DFT results

## O vacancy holding one H in amorphous Ga-Zn oxide (Ga:Zn = 5:1), charge +1, with H bonded to Ga at 1.60 Å, Ga at 1.77 Å, and 2.39 Å from the nearest O
r²SCAN results
remark: a learned potential made the glass; this method's wavenumbers just missed their lab check
harmonic ν_max of H: 1955 cm^-1
Bader charge of H: -0.46 e

## an O vacancy holding one H in amorphous InGaZnO4, charge +1, with H bonded to Ga at 1.58 Å, and 2.75 Å from the nearest O
r²SCAN results
remark: a learned potential made the glass; this method's wavenumbers just missed their lab check
harmonic ν_max of H: 1822 cm^-1
Bader charge of H: -0.44 e

## an O vacancy holding one H in amorphous In-Ga-Zn oxide (In:Ga:Zn = 1:1:2), charge -1, with H bonded to In at 1.81 Å, Zn at 1.94 Å, and 2.42 Å from the nearest O
r²SCAN results
remark: a learned potential made the glass; this method's wavenumbers just missed their lab check
harmonic ν_max of H: 1440 cm^-1
Bader charge of H: -0.42 e

## O vacancy holding one H in amorphous In-Zn oxide (In:Zn = 1:2), charge +1, with H bonded to Zn at 1.69 Å, Zn at 1.71 Å, Zn at 2.15 Å, and 2.67 Å from the nearest O
r²SCAN results
remark: a learned potential made the glass; this method's wavenumbers just missed their lab check
harmonic ν_max of H: 1442 cm^-1
Bader charge of H: -0.45 e

## H_O (one H on an O site) in amorphous In2O3, charge +1, with H bonded to In at 1.85 Å, In at 1.89 Å, and 2.66 Å from the nearest O
r²SCAN results
remark: a learned potential made the glass; this method's wavenumbers just missed their lab check
harmonic ν_max of H: 1570 cm^-1
Bader charge of H: -0.44 e

## H_O (one H on an O site) in amorphous In-Ga-Zn oxide with In:Ga:Zn = 5:1:6, charge +1, with H bonded to Zn at 1.75 Å, In at 1.89 Å, and 2.82 Å from the nearest O
r²SCAN results
remark: a learned potential made the glass; this method's wavenumbers just missed their lab check
harmonic ν_max of H: 1400 cm^-1
Bader charge of H: -0.43 e

## H interstitial in amorphous In-Ga-Zn-O (In:Ga:Zn = 2:1:2), charge -1, with H bonded to In at 1.86 Å, In at 1.96 Å, and 2.63 Å from the nearest O
r²SCAN results
remark: a learned potential made the glass; this method's wavenumbers just missed their lab check
harmonic ν_max of H: 1528 cm^-1
Bader charge of H: -0.45 e

## H interstitial in amorphous In-Ga-Zn-O (In:Ga:Zn = 3:2:1), charge -1, with H bonded to In at 1.80 Å, and 2.49 Å from the nearest O
r²SCAN results
remark: a learned potential made the glass; this method's wavenumbers just missed their lab check
harmonic ν_max of H: 1488 cm^-1
Bader charge of H: -0.41 e

## an O vacancy holding one H in amorphous In-Ga oxide (In:Ga = 3:1), charge +1, with H bonded to In at 1.85 Å, In at 2.27 Å, In at 2.28 Å, and 2.65 Å from the nearest O
r²SCAN results
remark: a learned potential made the glass; this method's wavenumbers just missed their lab check
harmonic ν_max of H: 1395 cm^-1
Bader charge of H: -0.47 e

## H_O (one H on an O site) in amorphous In-Ga-Zn oxide with In:Ga:Zn = 1:3:6, charge +1, with H bonded to Ga at 1.70 Å, Zn at 1.78 Å, and 2.63 Å from the nearest O
r²SCAN results
remark: a learned potential made the glass; this method's wavenumbers just missed their lab check
harmonic ν_max of H: 1457 cm^-1
Bader charge of H: -0.47 e

## an O vacancy holding one H in amorphous In-Sn oxide (In:Sn = 9:1), charge +1, with H bonded to In at 1.92 Å, In at 2.21 Å, and 2.68 Å from the nearest O
r²SCAN results
remark: a learned potential made the glass; this method's wavenumbers just missed their lab check
harmonic ν_max of H: 1206 cm^-1
Bader charge of H: -0.49 e

## O vacancy holding one H in amorphous In-Ga oxide (In:Ga = 2:1), charge +1, with H bonded to Ga at 1.90 Å, In at 1.95 Å, In at 2.43 Å, and 2.47 Å from the nearest O
r²SCAN results
remark: a learned potential made the glass; this method's wavenumbers just missed their lab check
harmonic ν_max of H: 1183 cm^-1
Bader charge of H: -0.49 e